First-principles data

Compound & System & Functional & Remark & Result \\
\hline
hydroxylated monoclinic HfO2(-111), with 2.3 terminal OH and 2.3 bridging OH per nm² & O atom (in C10H14IrO4; bonded to C and Ir; one of 3 alike) of the adsorbed product of the step O-H* + Ir(acac)3 → O-Ir(acac)2* + Hacac, coverage 0.76 per nm² & r2SCAN ΔSCF on r2SCAN+rVV10 geometries & its lab check passed, but had no case like this; the product may have lower forms & BE(O 1s) relative to E$_{vac}$ of the surface prior to adsorption (single-line experimental calibration) 537.25 eV; XPS chemical shift of O 1s from the substrate component 2.04 eV; initial-state part of BE(O 1s) − BE(substrate O 1s) 1.58 eV; O 1s final-state shift vs. the substrate line 0.46 eV \\
bare Al(111) & O atom (in CO; bonded to C) of the adsorbed product of the step W(CO)6 → W(CO)5* + CO*, coverage 0.91 per nm² & RPBE ΔSCF on r2SCAN+rVV10 geometries & its lab check passed, but had no case like this; the product may have lower forms & E$_B$(O 1s) (E$_F$ = 0, calibrated to one experimental line) 532.58 eV \\
4H-SiC(0001) with each outermost Si capped by one OH & surface O atom (bonded to Si, and to Ti of the adsorbate; level with the adsorbate-free surface's top heavy atom) beside the adsorbed product of the step O-H* + Ti(NMe2)4 → O-Ti(NMe2)3* + HNMe2, adsorbate coverage of 1.02 per nm² & r2SCAN ΔSCF on r2SCAN+rVV10 geometries & its lab check passed, but had no case like this; an idealized termination; the product may have lower forms & BE(O 1s) relative to E$_{vac}$ of the surface prior to adsorption (single-line experimental calibration) 535.08 eV \\
bare, unpassivated (110) InP & O atom (bonded to P of the surface) of reacted N2O (split into N2 (with no bond to the surface) and O (on P)), adsorbate coverage of 0.68 per nm² & r2SCAN ΔSCF on r2SCAN+rVV10 geometries & its lab check passed, but had no case like this; other products may be lower & BE(O 1s) relative to E$_{vac}$ of the surface prior to adsorption (single-line experimental calibration) 534.07 eV \\